Calculated properties

(001)-oriented polar orthorhombic Hf₀.₅Zr₀.₅O₂ (space group Pca2_1) between short-circuited titanium-terminated TiN(111) electrodes, 8 cation planes thick, ordered alloy, rock-salt TiN strained to fit the film, abrupt single-domain model, polarization counted from cubic fluorite, polarized from bottom to top, with one O vacancy between cation planes 7 and 8 from the bottom, on a site that is threefold in the bulk, one per 79 Å², neutral cell, planes counted from the interface that the polarization points away from; r2SCAN+rVV10 (remark: not checked against measurements; the film became distorted at an interface); defect-induced band shift relative to the Fermi level in cation plane 7 0.23 eV; defect-induced band shift relative to the Fermi level in cation plane 8 0.17 eV
amorphous indium gallium zinc oxide with an atomic ratio of In:Ga:Zn = 1:3:6, O atom (neighbours Zn at 1.96 Å (which has 3 O), Zn at 1.99 Å (4 O), Zn at 2.03 Å (4 O), Zn at 2.28 Å (5 O); 6.05 Å from the defect) at an O vacancy holding one H (charge 0; as H on metal; the missing O was bonded to 1 In and 2 Zn; nearest metals Zn at 1.8 Å, In at 2.2 Å, Zn at 2.5 Å, Zn at 2.8 Å and Zn at 3.0 Å); HSE06 on r2SCAN geometries (remark: not checked against measurements; a learned potential made the glass; it may ionize in a larger cell; this form is never the stable one in HSE06); isotropic ¹⁷O hyperfine coupling -46.6 MHz; principal ¹⁷O hyperfine value (smallest in size) -40.0 MHz; principal ¹⁷O hyperfine value (middle in size) -40.5 MHz; principal ¹⁷O hyperfine value (largest in size) -59.2 MHz
w-AlN, arsenic substituting for nitrogen (As_N), charge +3, spin 1/2, about C1 symmetry, nucleus: Al with 4 N at 1.87 to 1.97 Å, 3.13 Å from the atom with the most spin; HSE06; quadrupole coupling eQVzz/h of ²⁷Al 8.46 MHz; field-gradient asymmetry η 0.17; net spin on the atom (in its Voronoi cell) 0.004 electrons; net s spin on the atom (in its PAW sphere) 0.001 electrons; net p spin on the atom (in its PAW sphere) 0.002 electrons
cubic BP, carbon interstitial (Cᵢ); HSE06 (remark: a lower state may be missing; this method missed its lab check on levels); zero phonon line (electron capture at charge +1) 1.02 eV; relaxation energy (electron capture at charge +1) 0.16 eV; mean phonon energy (electron capture at charge +1) 74 meV; lower bound on the Huang Rhys factor (electron capture at charge +1) 2.1; classical barrier to nonradiative capture (electron capture at charge +1) 1.18 eV; emission peak if radiative (electron capture at charge +1) 0.86 eV
polar orthorhombic (Pca21) Hf₀.₅Zr₀.₅O₂ with Sc on 6.25% of the cation sites and Ta on 6.25% of the cation sites, fully relaxed, one Hf₁₄Zr₁₄Sc₂Ta₂O₆₄ SQS, uniform switching through the tetragonal P4_2/nmc structure; r2SCAN (remark: the same calculation in r2SCAN+rVV10 missed its lab check; real films switch at far lower fields); intrinsic coercive field from the path's steepest slope (forward) 12.8 MV/cm; intrinsic coercive field from the path's steepest slope (backward) 14.6 MV/cm
Si0.5Ge0.5(100)-(2×1), with one H on each dimer atom, tricarbonyl(trimethylenemethane)ruthenium adsorbed, 1.22 nm² cell, gas at 10 Pa; transition-state theory on r2SCAN+rVV10 (remark: not checked against measurements; one random arrangement of the alloy); log10 of the equilibrium fractional coverage by the intact molecule, ignoring reactions (250 °C) -9.6
interstitial C at the coincidence interface of Pnma NiSi(010) with two sheets of graphene, solute coverage of one atom per 1.13 nm², surface unit cells matched 4:21, relative rotation 12.6°, 2.4% and 1% strain on graphene; RPBE+D4 (remark: the same calculation in r2SCAN missed its lab check; an idealized interface, with no sites tried inside the graphene); Rice-Wang change in the work of separation per solute atom (negative if embrittling) (solute on the NiSi fracture surface) -0.01 eV
bare Ru(0001) surface, surface Ru atom (bonded to 9 Ru, and to O of the adsorbate; level with the adsorbate-free surface's top heavy atom) beside intact adsorbed SiMe3(OH), coverage 0.99 × 10¹⁴ cm⁻²; r2SCAN ΔSCF on r2SCAN+rVV10 geometries (remark: its lab check passed, but had no case like this); core-level Ru 3d5/2 binding energy (from the Fermi level, calibrated to one measured line) 279.83 eV; core-level Ru 3d5/2 binding-energy shift (relative to the substrate's own line) -0.16 eV; initial-state part of the Ru 3d5/2 shift (relative to the substrate's own line) -0.11 eV; final-state (screening) part of the Ru 3d5/2 shift (relative to the substrate's own line) -0.05 eV